Crystal & Case & Functional & Remark & Result \\
\hline
α-cristobalite SiO2(101) with 4.9 single silanols per nm² & etch step (*O)2(*S)SiF + HF(g) → (*O)2SiF2 + *SH (HF breaking the Si-S back bond; S in place of one of the site's O neighbours), 1.63 nm² cell & RPBE//r2SCAN+rVV10 & r2SCAN+rVV10 missed its lab check on barriers; a higher saddle may lie on the way & activation barrier (from the adsorbed state) 1.76 eV; transition-state energy (relative to the separated reactants) 1.33 eV; reverse barrier 0.72 eV \\
Si(110), with one H on each top Si atom & etch step (*Si)(*SiH)2SiH + NH3(g) → (*SiH)2SiH(NH2) + *SiH (NH3 breaking the Si-Si back bond), 1.25 nm² cell & HSE06-D3(BJ)//r2SCAN+rVV10 with a ωB97M-V cluster correction & r2SCAN+rVV10 missed its lab check on barriers & activation barrier (from the adsorbed state) 1.30 eV; transition-state energy (relative to the separated reactants) 1.15 eV; reverse barrier 0.99 eV; overall barrier (largest rise from any state to a later one) 1.30 eV \\